Computed values

At the HSE06 level, a neutral Sn vacancy (site 1 of 5) in Au6AgSn5 (Pm) (24-atom cell) shows a mean density of states in a window of roughly ±0.4 eV centred on EF of 0.318 states/eV per atom.